1. monoclinic Ba2CeF8 (C2/m): r²SCAN nearest-neighbour Ce–F distance 2.16 Å, nearest-neighbour Ba–F distance 2.63 Å
2. orthorhombic Sr2AlGe (Amm2): r²SCAN nearest-neighbour Al–Ge distance 2.63 Å, nearest-neighbour Sr–Ge distance 3.34 Å, nearest-neighbour Sr–Al distance 3.37 Å